Calculated properties

[transition-state theory on HSE06-D3(BJ)//r²SCAN+rVV10] a-SiO2 (4.1 OH/nm²), reaction O-[C3H9Si]* + CoCp2 → O-Co(C5H5)* + [C3H9Si]C5H5 (CoCp2 = bis(cyclopentadienyl)cobalt) at a full inhibitor layer of (dimethylamino)trimethylsilane (bound by SiMe3(NMe2) + H* → SiC3H9* + C2H7N; 2.8 per nm²), 1.45 nm² cell, gas at 10 Pa (remark: not checked against measurements; from a constrained structure, not a true saddle; one patch of a glass that a learned potential made; the final products' energy is unknown; the slab has a lower form; with estimated vibrations): log10 of the net rate per site in s⁻¹ at 150 °C, ignoring competing reactions = -40.8, log10 of the net rate per site in s⁻¹ at 250 °C, ignoring competing reactions = -33.2, log10 of the net rate per site in s⁻¹ at 350 °C, ignoring competing reactions = -28.0
[transition-state theory on optB88-vdW//r²SCAN+rVV10] non-crystalline Si3N4 with 4.3 surface NH2 and 4.3 surface NH per square nanometer, reaction N-H* + HfCl4 → N-HfCl3* + HCl at a full inhibitor layer of dichlorodimethylsilane (bound by SiMe2Cl2 + H* → SiC2H6Cl* + HCl; 2.6 per nm²), less one molecule per cell,, 1.16 nm² cell, gas at 10 Pa (remark: not checked against measurements; from a constrained structure, not a true saddle; its edge-sharing tetrahedra may be unusually reactive; one patch of a glass that a learned potential made; the products lie above the transition state; the slab has a lower form; with estimated vibrations): log10 of the net rate per site in s⁻¹ at 150 °C, ignoring competing reactions = -1.8, log10 of the net rate per site in s⁻¹ at 250 °C, ignoring competing reactions = 1.6, log10 of the net rate per site in s⁻¹ at 350 °C, ignoring competing reactions = 2.3